{"compound": "triclinic Y2C3Sb", "space_group": "P-1", "method": "r²SCAN+rVV10", "E_f [eV/atom]": -0.6}
{"compound": "orthorhombic SnBiBa3O4", "space_group": "Aem2", "method": "DFT-r2SCAN", "E_f [eV/atom]": -2.2}
{"compound": "triclinic AlFe3Na4O8", "space_group": "P1", "method": "r²SCAN+U", "E_f [eV/atom]": -2.1}
{"compound": "V2OS3", "space_group": "P-6m2", "method": "r²SCAN+rVV10", "E_f [eV/atom]": -1.2}
{"compound": "triclinic WAg4Te4", "space_group": "P-1", "method": "r²SCAN+rVV10", "E_f [eV/atom]": -0.1}
{"compound": "orthorhombic Bi5Rh4Ni", "space_group": "Cmcm", "method": "r²SCAN+rVV10", "E_f [eV/atom]": -0.1}
{"compound": "monoclinic HfCaGe2", "space_group": "P2_1/m", "method": "DFT-r2SCAN", "E_f [eV/atom]": -0.7}
{"compound": "trigonal In2Co2Si3", "space_group": "P-3m1", "method": "DFT-r2SCAN", "E_f [eV/atom]": -0.2}